Calculated properties

r2SCAN run on F impurity at the hcp Ru (11-24)[1-100] symmetric tilt GB, occupying Ru lattice sites, 1.55 solutes per nm² finished: minimum F-Ru distance = 2.09 Å, Bader charge of the F solute = -0.72 e, change in grain boundary normal expansion with respect to the clean boundary = -0.07 Å